Computed values

Compound & Case & Theory & Remark & Result \\
\hline
α-cristobalite SiO2(101) surface with 4.9 single silanol groups per nm² & O atom (in C3H10HfNO2; bonded to H and Hf; accepting an H bond from O; one of 2 alike) of the adsorbed product of the step O-Hf(NEtMe)2(OH)* + H2O → O-Hf(NEtMe)(OH)2* + HNEtMe (earlier: Hf(NEtMe)4 binds at O-H and loses NEtMe as HNEtMe, then H2O replaces the grafted group's NEtMe with OH, releasing HNEtMe), coverage = 0.61/nm2 & r2SCAN ΔSCF on r2SCAN+rVV10 geometries & not checked against measurements; the product may have lower forms & O 1s binding energy shift relative to O bonded to 2 H in gas-phase H2O -2.25 eV; initial-state contribution to the O 1s core-level shift relative to O bonded to 2 H in gas-phase H2O 0.31 eV; final-state contribution to the O 1s core-level shift relative to O bonded to 2 H in gas-phase H2O -2.56 eV \\
SiH-covered Ru(10-11) & in-plane cell area 0.93 nm² & r2SCAN+rVV10//rev-vdW-DF2 & - & average formation energy per adsorbate at a coverage of 1.1 nm⁻², relative to gas-phase SiH4 and H2 -2.60 eV; average formation energy per adsorbate at a coverage of 4.3 nm⁻², relative to gas-phase SiH4 and H2 -2.54 eV; average formation energy per adsorbate at a coverage of 7.6 nm⁻², relative to gas-phase SiH4 and H2 -2.48 eV; average formation energy per adsorbate at a coverage of 8.6 nm⁻², relative to gas-phase SiH4 and H2 -2.36 eV; average formation energy per adsorbate at a coverage of 9.7 nm⁻², relative to gas-phase SiH4 and H2 -2.29 eV; average formation energy per adsorbate at a coverage of 11.9 nm⁻², relative to gas-phase SiH4 and H2 -2.10 eV \\
clean CoSi2(111) surface with Si–Co–Si trilayer termination & Ti atom (bonded to 4 F, and to Co of the surface) of intact adsorbed TiF4, coverage = 0.91/nm2 & r2SCAN+rVV10 & - & minimum Ti–F bond length 1.76 Å; distance from Ti to its farthest bonded F neighbor 2.04 Å; adsorbate–substrate bond distance d(Ti–Co) 2.45 Å; z − z(top heavy atom of the adsorbate-free surface) 1.9 Å \\
amorphous mixed oxide of indium, gallium and zinc in the atomic proportions 2:2:1 & O atom (bonded to 2 Ga and 1 Zn at 1.86 to 2.02 Å), melt-quench model no. 5, without defects & r2SCAN & such values missed their lab check; a learned potential made the glass & ¹⁷O quadrupole coupling constant (C_Q) 3.51 MHz; asymmetry parameter of the nuclear quadrupole interaction 0.52 \\